Simulation summary

Within PBE+D3(BJ), a V_{Se}× center (site 2 of 5) in W₂Mo₂S₃Se₅ in Pm, No. 6 (24-atom cell) is found to have an average outward breathing displacement of the defect's nearest neighbours of -0.047 Å and a largest displacement of a host atom of 0.069 Å.

Within PBE, a V_{O}× center (4-fold site) in monoclinic hafnium dioxide in P2₁/c, No. 14 (24-atom cell) is found to have an average outward breathing displacement of the defect's nearest neighbours of -0.004 Å and a largest displacement of a host atom of 0.056 Å.

Within r2SCAN+D3(BJ), a V_{Se}× center in HfZrSe₂Te₂ in P3̄m1, No. 164 (24-atom cell) is found to have an average outward breathing displacement of the defect's nearest neighbours of 0.101 Å and a largest displacement of a host atom of 0.102 Å.

Within r2SCAN, a V_{O}× center in zinc chromite in I4₁/amd, No. 141 (28-atom cell) is found to have an average outward breathing displacement of the defect's nearest neighbours of -0.104 Å and a largest displacement of a host atom of 0.317 Å.

Within r2SCAN, a P_{Al}× center in gallium aluminum phosphide (GaAlP₂) in P3m1, No. 156 (36-atom cell) is found to have an average outward breathing displacement of the defect's nearest neighbours of 0.027 Å and a largest displacement of a host atom of 0.068 Å.

A V_{N}× center (site 4 of 6) in yttrium indium aluminum nitride (Y₄InAlN₆) in P3m1, No. 156 (36-atom cell) was studied in PBEsol, where its average outward breathing displacement of the defect's nearest neighbours equals 0.128 Å and its largest displacement of a host atom equals 0.199 Å.

A V_{As}× center (next to 3 Ga and 1 In) in InGa₃As₂Sb₂ in Pm, No. 6 (32-atom cell) was studied in PBE, where its average outward breathing displacement of the defect's nearest neighbours equals -0.187 Å and its largest displacement of a host atom equals 1.357 Å.

A V_{Te}× center (site 3 of 5) in WMo₃Se₃Te₅ in Pm, No. 6 (24-atom cell) was studied in PBE+D3(BJ), where its average outward breathing displacement of the defect's nearest neighbours equals -0.025 Å and its largest displacement of a host atom equals 0.095 Å.